Calculated properties

Within DFT-HSE06, N replacing O adjacent to H at an interstitial site in m-hafnium oxide (on the O site with 4 Hf neighbours at a mean 2.20 Å, net spin 1 μB at charge -1 and 0 μB at charge -2, in a metastable form at charge -1) (remark: one charge is never the lowest (negative U); the pair isn't bound at some charges; the host also self-traps holes; such barriers missed their lab check, and real ones can be far lower) is found to have an Eb (Marcus), hole capture, q = -2 of 0.13 eV.
Within DFT-r2SCAN, the C–vacancy pair in silicon (net spin 0 μB at charge 0 and 1 μB at charge -1) (remark: the spin is unsure; may be a broken-symmetry spin state; such barriers missed their lab check, and real ones can be far lower) is found to have an Eb (Marcus), hole capture, q = -1 of 0.36 eV.
Within DFT-HSE06, a vacant Al site in corundum (alumina) (net spin 2 μB at charge -1 and 1 μB at charge -2, in a metastable form at charge -1) (remark: the carrier changes its orbital on the way; such barriers missed their lab check, and real ones can be far lower) is found to have an Eb (Marcus), hole capture, q = -2 of 0.04 eV.
Interstitial C in β-Ga2O3 (C2/m) (net spin 1 μB at charge +3 and 0 μB at charge +2, in a metastable form at charge +3) was studied in DFT-HSE06 (remark: one charge is never the lowest (negative U); other motions may carry the capture; the carrier changes its orbital on the way; one vibration describes it poorly; such barriers missed their lab check, and real ones can be far lower), where its Marcus barrier for electron capture in charge state +3 equals 0.22 eV.
Within DFT-r2SCAN, Rh replacing Ga in gallium nitride (net spin 1 μB at charge +1 and 2 μB at charge 0) (remark: such barriers missed their lab check, and real ones can be far lower) is found to have a Marcus barrier for electron capture in charge state +1 of 0.28 eV and an Eb (Marcus), hole capture, q = 0 of 0.15 eV.
Ti at an interstitial site in germanium (net spin 2 μB at charge +2 and 3 μB at charge +1) was studied in DD-r²SCAN (remark: such barriers missed their lab check, and real ones can be far lower), where its Marcus barrier for electron capture in charge state +2 equals 1.56 eV, its classical hole capture barrier at charge +1 from the configuration coordinate diagram equals 0.00 eV and its Eb (Marcus), hole capture, q = +1 equals 0.00 eV.
Os replacing Ga in IGZO (P2/m) (with its cations ordered, net spin 2 μB at charge +3 and 1 μB at charge +2) was studied in HISS (remark: the carrier changes its orbital on the way; such barriers missed their lab check, and real ones can be far lower), where its Marcus barrier for electron capture in charge state +3 equals 0.63 eV, its classical hole capture barrier at charge +2 from the configuration coordinate diagram equals 0.04 eV and its Eb (Marcus), hole capture, q = +2 equals 0.03 eV.
A vacant C site in 4H-silicon carbide (on the quasi-cubic site of C, net spin 1 μB at charge +1 and 0 μB at charge 0, in a metastable form at charge 0) was studied in DD-r²SCAN (remark: a lower electronic state was found; such barriers missed their lab check, and real ones can be far lower), where its Marcus barrier for electron capture in charge state +1 equals 0.23 eV, its classical hole capture barrier at charge 0 from the configuration coordinate diagram equals 0.72 eV and its Eb (Marcus), hole capture, q = 0 equals 0.57 eV.